DFT results

Crystal & Symmetry & System & Functional & WF [eV] \\
\hline
(001) zirconium silicon sulfide surface & P4/nmm, tetragonal & - & r2SCAN+rVV10 & 4.8 \\
(100) YRhAg surface & Cmcm, orthorhombic & - & r²SCAN & 3.8 \\
Ta5P6 & P63/mcm & (11-22) surface & r²SCAN & 4.8 \\
(011) NaSr$_{2}$Ga$_{7}$ surface & C222, orthorhombic & - & r²SCAN & 3.4 \\